| Compound | Symmetry | Case | Theory | Remark | Work function φ [eV] |
|---|---|---|---|---|---|
| AsTe2 | P-3m1 | (10-10)-oriented surface, 14.3 Å thick film | r²SCAN | - | 4.63 |
| ZrPtPd2 | Cmcm | (001)-oriented surface, 9.2 Å thick film | r²SCAN | - | 4.87 |
| Sr2CaAg6 | - | slab cut parallel to the (10-10) plane, t_film ≈ 7 Å, surface ∥ parent {11-20}_hex, Cu replacing the outermost Ag | HSEsol | doubtful: the k-mesh, or the interpolation on it, may be too coarse | 3.15 |
| Ag6Cu | R-3 | (11-20)-oriented surface, 7.5 Å thick film | r2SCAN+rVV10 | - | 4.07 |
| Pd3In2As | Cmc21 | (100) surface, 11.6 Å film | HSE06 | - | 4.23 |
| La3Au2Si4 | C2/m | (010) surface, 6.4 Å film | BEEF-vdW | - | 3.71 |
| Sc3TaNb2C6 | C2/m | (010)-oriented surface, 9.5 Å thick film | r²SCAN | - | 3.44 |
| MoIr | P4/mmm | (110)-oriented surface, 3.9 Å thick film | GGA-PBEsol | - | 4.65 |